First-principles data

crystal	symmetry	system	functional	remark	surface energy σ [J m-2]
AgAs2(1 0 0) slab	No. 14	film thickness 11.7 Å	LDA	doubtful: it includes the strain energy of another functional's geometry	0.47